Simulation summary

[ωB97M-V/C-PCM//B3LYP-D4 with no outer waters and a literature proton hydration energy] reversible dissociation of H2S2O3(aq) to HS2O3⁻(aq) and H⁺(aq), ligand, in any protonation state: thiosulfate (remark: the same calculation in ωB97M-V/SMD missed its lab check): pKa at 25 °C = -10.3
[r²SCAN-D4/SMD//B3LYP-D4 with no outer waters and a literature proton hydration energy] aqueous acid–base equilibrium [MnO2(OH)2] ⇌ H⁺ + [MnO3(OH)]⁻ (remark: the same calculation in ωB97M-V/SMD missed its lab check; the method's mean absolute error on like measurements is 4.0 log units): pKa at 25 °C = -1.5
[DLPNO-CCSD(T)/CBS//B3LYP-D4 plus ωB97M-V/SMD solvation with no outer waters and a literature proton hydration energy] H⁺ dissociation from aqueous [PtCl3(H2O)]⁻ to form [PtCl3(OH)]²⁻ (remark: the same calculation in ωB97M-V/SMD missed its lab check; the method's mean absolute error on like measurements is 4.4 log units): pKa at 25 °C = 10.7
[PBE0-D3(BJ)/SMD//B3LYP-D4 with 12 explicit outer waters] reaction [MoO2(H3SiO4)(OH)(H2O)2] ⇌ [MoO3(H3SiO4)]⁻ + 2 H2O + H⁺ in aqueous solution, ligand, in any protonation state: silicate (remark: the same calculation in ωB97M-V/SMD missed its lab check; the method's mean absolute error on like measurements is 2.2 log units): pKa at 25 °C = -3.2
[PBE0-D3(BJ)/SMD//B3LYP-D4 with 12 explicit outer waters] loss of H⁺ and H2O from [Fe(NH3)(H2O)5]²⁺ to give [Fe(NH3)(OH)(H2O)3]⁺ in aqueous solution (remark: the same calculation in ωB97M-V/SMD missed its lab check; the method's mean absolute error on like measurements is 2.2 log units): pKa at 25 °C = 5.9
[LC-ωPBE-D3(BJ)/SMD//B3LYP-D4 with no outer waters and a literature proton hydration energy] the aqueous equilibrium [Hf(H3SiO4)(OH)3(H2O)2] ⇌ [Hf(H3SiO4)(OH)4(H2O)]⁻ + H⁺, ligand, in any protonation state: silicate (remark: the same calculation in ωB97M-V/SMD missed its lab check; the method's mean absolute error on like measurements is 4.1 log units): pKa at 25 °C = 8.4
[PBE0-D3(BJ)/SMD//B3LYP-D4 with no outer waters and a literature proton hydration energy] the aqueous equilibrium [Co(H2O)6]³⁺ ⇌ [Co(OH)(H2O)5]²⁺ + H⁺ (remark: the same calculation in ωB97M-V/SMD missed its lab check; the method's mean absolute error on like measurements is 4.1 log units): pKa at 25 °C = -5.3
[PBE0-D3(BJ)/SMD//B3LYP-D4 with no outer waters and a literature proton hydration energy] aqueous acid–base equilibrium [Ag(OH)(H2O)] ⇌ H⁺ + [Ag(OH)2]⁻ (remark: the same calculation in ωB97M-V/SMD missed its lab check; the method's mean absolute error on like measurements is 4.1 log units): pKa at 25 °C = 13.4
[DLPNO-CCSD(T)/CBS//B3LYP-D4 plus ωB97M-V/SMD solvation with no outer waters and a literature proton hydration energy] the aqueous equilibrium [WO2Cl(OH)(H2O)2] ⇌ [WO2Cl(OH)2(H2O)]⁻ + H⁺ (remark: the same calculation in ωB97M-V/SMD missed its lab check; the method's mean absolute error on like measurements is 4.4 log units): pKa at 25 °C = 1.7
[ωB97M-V/SMD//B3LYP-D4 with no outer waters and a literature proton hydration energy] aqueous acid–base equilibrium [Ni(OH)2(H2O)4] ⇌ H⁺ + [Ni(OH)3(H2O)3]⁻ (remark: this method missed its lab check; the method's mean absolute error on like measurements is 4.1 log units): pKa at 25 °C = 15.5, standard Gibbs energy of reaction at 25 °C = 88.6 kJ/mol
[LC-ωPBE-D3(BJ)/SMD//B3LYP-D4 with no outer waters and a literature proton hydration energy] [TiCl(OH)(H2O)4]2+ = [TiOCl(H2O)4]+ + H+ (aqueous) (remark: the same calculation in ωB97M-V/SMD missed its lab check; the method's mean absolute error on like measurements is 4.1 log units): pKa at 25 °C = -10.6
[ωB97M-V/SMD//B3LYP-D4 with no outer waters and a literature proton hydration energy] the aqueous equilibrium [Ba(NH3)(H2O)8]²⁺ ⇌ [Ba(NH3)(OH)(H2O)6]⁺ + H2O + H⁺ (remark: this method missed its lab check; the method's mean absolute error on like measurements is 4.1 log units): pKa at 25 °C = 13.9, standard Gibbs energy of reaction at 25 °C = 79.4 kJ/mol
[PBE0-D3(BJ)/SMD//B3LYP-D4 with no outer waters and a literature proton hydration energy] aqueous deprotonation with ligand loss [VOCl(H2O)4]⁺ → [VOCl(OH)(H2O)2] + H2O + H⁺ (remark: the same calculation in ωB97M-V/SMD missed its lab check; the method's mean absolute error on like measurements is 4.1 log units): pKa at 25 °C = 1.2
[LC-ωPBE-D3(BJ)/SMD//B3LYP-D4 with no outer waters and a literature proton hydration energy] the aqueous equilibrium [SbF(OH)5]⁻ ⇌ [SbOF(OH)4]²⁻ + H⁺ (remark: the same calculation in ωB97M-V/SMD missed its lab check; the method's mean absolute error on like measurements is 4.1 log units): pKa at 25 °C = 22.9
[ωB97M-V/SMD//B3LYP-D4 with 12 explicit outer waters plus a DLPNO-CCSD(T) correction found without them] aqueous equilibrium [SiF(OH)4]⁻ ⇌ [SiO2F(OH)]²⁻ + H2O + H⁺ (remark: the same calculation in ωB97M-V/SMD missed its lab check; the method's mean absolute error on like measurements is 1.9 log units): pKa at 25 °C = 11.6
[ωB97M-V/SMD//B3LYP-D4 with 12 explicit outer waters plus a DLPNO-CCSD(T) correction found without them] the aqueous equilibrium [SbCl(OH)2] + H2O ⇌ [SbCl(OH)3]⁻ + H⁺ (remark: the same calculation in ωB97M-V/SMD missed its lab check; the method's mean absolute error on like measurements is 1.9 log units): pKa at 25 °C = 3.1
[PBE0-D3(BJ)/SMD//B3LYP-D4 with 12 explicit outer waters] aqueous acid–base equilibrium [Fe(C2H6O7P2)(OH)(H2O)3] ⇌ H⁺ + [Fe(C2H5O7P2)(OH)(H2O)3]⁻, ligand, in any protonation state: 1-hydroxyethane-1,1-diphosphonate (remark: the same calculation in ωB97M-V/SMD missed its lab check; the method's mean absolute error on like measurements is 2.2 log units): pKa at 25 °C = 1.3
[LC-ωPBE-D3(BJ)/SMD//B3LYP-D4 with no outer waters and a literature proton hydration energy] aqueous deprotonation with ligand loss [Ge(OH)(H2O)3]⁺ → [Ge(OH)2(H2O)] + H2O + H⁺ (remark: the same calculation in ωB97M-V/SMD missed its lab check; the method's mean absolute error on like measurements is 4.1 log units): pKa at 25 °C = -3.5
[ωB97M-V/SMD//B3LYP-D4 with no outer waters and a literature proton hydration energy] reversible dissociation of HNO2(aq) to NO2⁻(aq) and H⁺(aq), ligand, in any protonation state: nitrite (remark: this method missed its lab check; the method's mean absolute error on like measurements is 3.0 log units): pKa at 25 °C = 1.7, standard Gibbs energy of reaction at 25 °C = 9.7 kJ/mol
[ωB97M-V/SMD//B3LYP-D4 with no outer waters and a literature proton hydration energy] H⁺ release on reaction of aqueous [SbF(OH)3]⁻ with H2O to form [SbF(OH)4]²⁻ (remark: this method missed its lab check; the method's mean absolute error on like measurements is 4.1 log units): pKa at 25 °C = 24.0, standard Gibbs energy of reaction at 25 °C = 136.8 kJ/mol
[ωB97M-V/SMD//B3LYP-D4 with 12 explicit outer waters plus a DLPNO-CCSD(T) correction found without them] H⁺ dissociation from aqueous [TeO(HO2)(OH)4]⁻ to form [TeO2(HO2)(OH)3]²⁻, ligand, in any protonation state: peroxide (remark: the same calculation in ωB97M-V/SMD missed its lab check; the method's mean absolute error on like measurements is 1.9 log units): pKa at 25 °C = 9.7
[ωB97M-V/SMD//B3LYP-D4 with 12 explicit outer waters] solution-phase equilibrium [Au(H2O)2]⁺ ⇄ [Au(OH)(H2O)] + H⁺ (solvent: water) (remark: this method missed its lab check; the method's mean absolute error on like measurements is 1.6 log units): pKa at 25 °C = 4.5, standard Gibbs energy of reaction at 25 °C = 25.7 kJ/mol
[ωB97M-V/C-PCM//B3LYP-D4 with no outer waters and a literature proton hydration energy] solution-phase equilibrium [VOCl2(H2O)3]⁺ ⇄ [VOCl2(OH)(H2O)2] + H⁺ (solvent: water) (remark: the same calculation in ωB97M-V/SMD missed its lab check): pKa at 25 °C = -19.0
[r²SCAN-D4/SMD//B3LYP-D4 with 12 explicit outer waters] solution-phase equilibrium [Co(H3SiO4)(H2O)5]⁺ ⇄ [Co(H3SiO4)(OH)(H2O)4] + H⁺ (solvent: water), ligand, in any protonation state: silicate (remark: the same calculation in ωB97M-V/SMD missed its lab check; the method's mean absolute error on like measurements is 2.6 log units): pKa at 25 °C = 6.4
[PBE0-D3(BJ)/SMD//B3LYP-D4 with no outer waters and a literature proton hydration energy] H⁺ dissociation from aqueous [MoOF4(OH)]⁻ to form [MoO2F4]²⁻ (remark: the same calculation in ωB97M-V/SMD missed its lab check; the method's mean absolute error on like measurements is 4.1 log units): pKa at 25 °C = 0.5
[r²SCAN-D4/SMD//B3LYP-D4 with no outer waters and a literature proton hydration energy] the aqueous equilibrium C3H8NO2⁺ ⇌ C3H7NO2 + H⁺, ligand, in any protonation state: β-alaninate (remark: the same calculation in ωB97M-V/SMD missed its lab check; the method's mean absolute error on like measurements is 3.4 log units): pKa at 25 °C = 4.5
[r²SCAN-D4/SMD//B3LYP-D4 with no outer waters and a literature proton hydration energy] [Co(OH)(H2O)5]2+ = [Co(OH)2(H2O)4]+ + H+ (aqueous) (remark: the same calculation in ωB97M-V/SMD missed its lab check; the method's mean absolute error on like measurements is 4.0 log units): pKa at 25 °C = -0.4
[ωB97M-V/C-PCM//B3LYP-D4 with no outer waters and a literature proton hydration energy] aqueous equilibrium C4H4O5²⁻ ⇌ C4H3O5³⁻ + H⁺, ligand, in any protonation state: L-malate (remark: the same calculation in ωB97M-V/SMD missed its lab check): pKa at 25 °C = 35.1
[ωB97M-V/SMD//B3LYP-D4 with 12 explicit outer waters] [Al(C4H5O6)(H2O)4]2+ = [Al(C4H4O6)(H2O)4]+ + H+ (aqueous), ligand, in any protonation state: L-tartrate (remark: this method missed its lab check; the method's mean absolute error on like measurements is 1.6 log units): pKa at 25 °C = 0.2, standard Gibbs energy of reaction at 25 °C = 0.9 kJ/mol
[ωB97M-V/SMD//B3LYP-D4 with 12 explicit outer waters] solution-phase equilibrium [Ga(C2O4)(H2O)4]⁺ ⇄ [Ga(C2O4)(OH)(H2O)3] + H⁺ (solvent: water), ligand, in any protonation state: oxalate (remark: this method missed its lab check; the method's mean absolute error on like measurements is 1.6 log units): pKa at 25 °C = 4.2, standard Gibbs energy of reaction at 25 °C = 24.2 kJ/mol
[PBE0-D3(BJ)/SMD//B3LYP-D4 with no outer waters and a literature proton hydration energy] the aqueous equilibrium [Hf(HO2)(OH)3(H2O)2] ⇌ [Hf(O2)(OH)3(H2O)2]⁻ + H⁺, ligand, in any protonation state: peroxide (remark: the same calculation in ωB97M-V/SMD missed its lab check; the method's mean absolute error on like measurements is 4.1 log units): pKa at 25 °C = 7.6
[ωB97M-V/C-PCM//B3LYP-D4 with no outer waters and a literature proton hydration energy] the aqueous equilibrium [Ti(OH)(H2O)5]³⁺ ⇌ [TiO(H2O)5]²⁺ + H⁺ (remark: the same calculation in ωB97M-V/SMD missed its lab check): pKa at 25 °C = -25.3